DFT results

At the DD-PBE0 on HSE06 geometries level, substitutional Mo on the In site in cubic In₂O₃ (charge +1, spin 1, on the In site with 6 O at a mean 2.19 Å, about C2 symmetry, nucleus: In with 6 O at 2.11 to 2.24 Å, 3.85 Å from the atom with the most spin, mean of 2 alike) (remark: rough, as it's sensitive to the k-mesh; the isotropic part lacks core polarization) shows an isotropic ¹¹⁵In hyperfine coupling a of 10.6 MHz and an axial ¹¹⁵In hyperfine coupling b (A∥ = a + 2b) of 0.39 MHz.